lutetium bismuth vanadium oxide (LuBiV₂O₈) (I-4, no. 82) by MACE-MPA-0 (machine-learned potential) → shear modulus (Hill average) 52.29 GPa, Young's modulus (Hill average) 139.5 GPa, highest zone-centre vibration of the computed cell 800.0 cm⁻¹, energy of mixing from LuVO4 and BiVO4 in the I41/a structure 9.815 meV/atom, Poisson's ratio (Hill average) 0.334, longitudinal speed of sound in a polycrystal 5.543 km/s
Ta2C (P-31m) by MACE-MPA-0 (machine-learned potential) → shear modulus (Hill average) 117.8 GPa, Young's modulus (Hill average) 312.0 GPa, elastic constant C11 456.1 GPa, elastic constant C12 217.1 GPa, elastic constant C13 216.1 GPa, elastic constant C33 449.9 GPa
Sn₆Ge₈Si₃C₃ (Pm, no. 6) by SevenNet-0 (machine-learned potential) → shear modulus (Hill average) 18.66 GPa, Young's modulus (Hill average) 50.55 GPa, highest zone-centre vibration of the computed cell 534.4 cm⁻¹, energy of mixing from Sn3Ge4Si3 and Sn3Ge4C3 in the R3m structure 88.17 meV/atom, Poisson's ratio (Hill average) 0.355, Vickers hardness (empirical estimate) 2.817 GPa
NiCoGeSi (Pmc2₁, no. 26) by MACE-MPA-0 (machine-learned potential) → shear modulus (Hill average) 65.93 GPa, Young's modulus (Hill average) 173.8 GPa, Poisson's ratio (Hill average) 0.318, longitudinal speed of sound in a polycrystal 5.870 km/s, transverse speed of sound in a polycrystal 3.035 km/s, elastic Debye temperature 434.0 K
In₂Ag₂TeSe₃ (Fmm2, no. 42) by MACE-MPA-0 (machine-learned potential) → shear modulus (Hill average) 11.40 GPa, Young's modulus (Hill average) 31.16 GPa, highest zone-centre vibration of the computed cell 180.1 cm⁻¹, energy of mixing from AgInTe2 and AgInSe2 in the P-4m2 structure 1.638 meV/atom, Poisson's ratio (Hill average) 0.367, longitudinal speed of sound in a polycrystal 3.138 km/s
Ge₃Sn₃N₈ (Pm, no. 6) by PET-MAD-S 1.6 (machine-learned potential) → shear modulus (Hill average) 49.37 GPa, Young's modulus (Hill average) 132.3 GPa, highest zone-centre vibration of the computed cell 866.7 cm⁻¹
Cd3Hg2Se2Te3 (R3m) by PBEsol → shear modulus (Hill average) 13.78 GPa, Young's modulus (Hill average) 37.48 GPa, elastic constant C11 67.75 GPa, elastic constant C12 36.15 GPa, elastic constant C13 30.88 GPa
alpha′-gallium sesquisulfide (Cc, no. 9) by PET-OMAD-S (machine-learned potential) → shear modulus (Hill average) 25.24 GPa, Young's modulus (Hill average) 60.14 GPa, Poisson's ratio (Hill average) 0.191, longitudinal speed of sound in a polycrystal 4.246 km/s, transverse speed of sound in a polycrystal 2.623 km/s, elastic Debye temperature 310.6 K
TiPtNiAl₃ intermetallic (Amm2, no. 38) by EAM (force field) (remark: doubtful: it relaxed to a cell whose proportions differ from the given one's by over 8%) → shear modulus (Hill average) 41.17 GPa, Young's modulus (Hill average) 111.8 GPa, Poisson's ratio (Hill average) 0.358, longitudinal speed of sound in a polycrystal 5.170 km/s, transverse speed of sound in a polycrystal 2.431 km/s, elastic Debye temperature 328.9 K
gadolinium yttrium antimonide (GdYSb₂) (R-3m, no. 166) by PET-OMat-S (machine-learned potential) → shear modulus (Hill average) 30.17 GPa, Young's modulus (Hill average) 76.57 GPa, elastic constant C11 93.63 GPa, elastic constant C12 30.14 GPa, elastic constant C13 42.05 GPa, elastic constant C33 81.33 GPa
Ni3Cd2Sn2 (C2/m) by PET-OMat-S (machine-learned potential) → shear modulus (Hill average) 31.18 GPa, Young's modulus (Hill average) 83.15 GPa
MnBiRu2O6 (R3) by CHGNet 0.3.0 (machine-learned potential) (remark: doubtful: it relaxed to a cell whose proportions differ from the given one's by over 8%) → shear modulus (Hill average) 26.13 GPa, Young's modulus (Hill average) 73.50 GPa, elastic constant C11 191.8 GPa, elastic constant C12 141.2 GPa, elastic constant C13 107.2 GPa, elastic constant C33 134.1 GPa
Zn₂Cd₂Te₃Se (Fmm2, no. 42) by MACE-MPA-0+D3(BJ) (machine-learned potential) → shear modulus (Hill average) 15.71 GPa, Young's modulus (Hill average) 42.47 GPa, highest zone-centre vibration of the computed cell 193.1 cm⁻¹, energy of mixing from CdZnTe2 and CdZnSe2 in the P-4m2 structure 5.619 meV/atom, Poisson's ratio (Hill average) 0.352, longitudinal speed of sound in a polycrystal 3.492 km/s
Pd2GeSi (Pm) by PET-OMat-S (machine-learned potential) → shear modulus (Hill average) 44.94 GPa, Young's modulus (Hill average) 121.2 GPa, highest zone-centre vibration of the computed cell 342.5 cm⁻¹
DyLuZn₁₇ intermetallic (R3m, no. 160) by PET-OMat-S (machine-learned potential) → shear modulus (Hill average) 43.99 GPa, Young's modulus (Hill average) 111.3 GPa, highest zone-centre vibration of the computed cell 250.5 cm⁻¹, Poisson's ratio (Hill average) 0.265, longitudinal speed of sound in a polycrystal 4.166 km/s, transverse speed of sound in a polycrystal 2.356 km/s
Al6As2PSb3 (P31m) by PBE → shear modulus (Hill average) 33.12 GPa, Young's modulus (Hill average) 83.42 GPa, highest zone-centre vibration of the computed cell 389.2 cm⁻¹, energy of mixing from Al2AsSb and Al2PSb in the P3m1 structure -1.120 meV/atom